DFT results

Compound  Space group  Case  Method  Remark  Result
Pt  -  vacancy-assisted diffusion of substitutional Sn on Pt sites, path: the lowest for long-range travel  PBEsol  -  activation energy for migration 1.45 eV
Cu  Fm-3m  gallium as a solute on the (100) face, (9 -1 1) vicinal slab, no reconstruction, steps ∥ [011], terraces 11.4 Å across, 1 Ga/7.6 Å of step, Ga-for-Cu substitution in the surface layer at mid-terrace  PBEsol  converged only to about 0.04 eV  work function change relative to the clean surface -0.02 eV
bond-breaking step MoBr4* → MoBr3* + Br* on silicon-precovered molybdenum (110), 10.7 Si nm⁻²  -  surface cell area 1.12 nm²  harmonic transition-state theory on optB88-vdW//rev-vdW-DF2  the same calculation in rev-vdW-DF2 missed its lab check on clean surfaces' barriers; no saddle was found on the path; may be too fast, as any rise to the separated fragments isn't counted  log10 k_f(200 °C) in s⁻¹ 11.8; log10 k_f(300 °C) in s⁻¹ 12.0; log10 k_f(400 °C) in s⁻¹ 12.2; log10 of the reactive sticking coefficient at 300 °C 0.0
AlN  P63mc  Cd substituting for Al at a c-type threading screw dislocation (TSD), b = [0001], u = [0001], lowest-energy core of those found, linear defect density 1/(10.0 Å)  r2SCAN  -  shortest interatomic distance to Cd at the core in charge state -1 2.36 Å; Loewdin partial charge of the cadmium atom at the dislocation core, for overall defect charge -1 1.54 e; lowest-energy site to core center distance (q = -1) 1.8 Å; excess Voronoi volume, in the undecorated dislocation core, of the lowest-energy site for defect charge -1 18.8 %
rock-salt AlN co-doped with 12.5 at.% Be and 12.5 at.% Ti (cation basis)  -  zero external stress, random alloy modelled by one Al36Be6Ti6N48 SQS  LDA  not checked against measurements  unit-cell dimension a 4.023 Å
WSi2  I4/mmm  V on Si's site  RPBE on r²SCAN geometries  not checked against measurements; may not be converged with the cell's size  defect formation energy of dissolved V, chemical potentials fixed by bulk V and bulk Si 1.75 eV
β-Ga2O3  C2/m  Se on O's site, charge +3, spin 1/2, on the O site with 3 Ga at a mean 1.91 Å, about C1 symmetry, nucleus: Ga with 5 O at 1.88 to 2.02 Å and 1 Se at 2.89 Å, 2.89 Å from the atom with the most spin  r²SCAN on HSE06 geometries  this charge is never the stable one; the isotropic part lacks core polarization; in a test radical the isotropic part was over 25% off the all-electron value  Fermi contact term for ⁶⁹Ga -16.3 MHz; axial hyperfine coupling constant b of ⁶⁹Ga (with A∥ = a + 2b) 1.14 MHz
wurtzite ZnO, clean (10-10) surface  -  ordered monolayer of the thiol C11H22S (R-SH → RS* + H*, R = undec-10-enyl, H* on a surface anion), coverage 4.47 molecules nm⁻², 3 per surface cell  BEEF-vdW on rev-vdW-DF2 geometries  this kind of calculation missed its lab check; such changes were mostly too negative  change in work function after coating, taken as the vacuum-level step with band bending neglected -0.30 eV
amorphous InGaZnO_x (In/Ga/Zn molar ratio 1/3/6)  -  Ga atom (with a share of the trapped electrons; neighbours O at 1.88, 1.88 and 1.95 Å; nearest metal Ga at 2.43 Å; 2.11 Å from the defect) at an O vacancy holding one H (charge -1; as H on metal; the missing O was bonded to 1 Ga and 3 Zn; nearest metals Zn at 1.9 Å, Zn at 2.0 Å, Ga at 2.1 Å, Zn at 2.7 Å and Ga at 2.8 Å)  HSE06 ΔSCF on r²SCAN geometries  not checked against measurements; a learned potential made the glass; metals trap two of the electrons, and in HSE06 such forms are almost never as stable as charge +1; without the cell's charged background, about 0.2 eV higher per unit of positive charge  Ga 2p core-level binding energy shift relative to the Ga average in the defect-free film -0.46 eV
aqueous conversion of [Cd(C4H4O6)(H2O)5] (capped trigonal prismatic, singlet, ligand bound by 1 alcohol OH and 1 carboxyl O, protonated at alcohol O and coordinated alcohol O) to [Cd(C4H4O6)(H2O)4] (octahedral, singlet, ligand bound by 2 carboxyl O, protonated at alcohol O ×2)  -  balanced by liquid water; ligand, in any protonation state: L-tartrate  r²SCAN-D4/SMD//B3LYP-D4 with no outer waters  not checked against measurements  change in standard Gibbs free energy at 25 °C -11.1 kJ/mol
Al2SbAs  P-4m2  Fe on Al's site, an ordered alloy  r²SCAN+rVV10 with HSE06 band edges  this method missed its lab check on levels  ZPL for capture of a valence-band hole (initial charge state -1) 0.87 eV; d_FC (hole capture, initial charge state -1) 0.07 eV; photoluminescence linewidth at 300 K for recombination of a valence-band hole with the defect in charge state -1 0.14 eV
β-Ga2O3 (C2/m) with substitutional Se_Ga at a concentration of 1.6×10²¹ cm⁻³ (4.17% of Ga sites)  -  charge-neutral periodic doping, site bonded to 4 oxygen atoms, cell fixed to the undoped r2SCAN lattice, dopant site symmetry m, no spin-orbit interaction  HSE06 on r²SCAN geometries  not checked against measurements; another form is close in energy, and other methods may prefer it  calculated band-centre energy of the second-lowest minority-spin gap-state band, referenced to the VBM 4.17 eV; calculated onset of the second-lowest minority-spin impurity band within the bandgap above E_VBM 4.13 eV; calculated top of the second-lowest minority-spin impurity band in the band gap, measured from the valence-band maximum 4.20 eV; electron occupancy of the next-to-lowest minority-spin impurity band in the gap 0.0 %; localization on Se of the next-to-lowest minority-spin impurity band in the gap 56 %; site-projected weight on the neighbors of Se (second in-gap impurity band from the bottom, minority spin) 31 %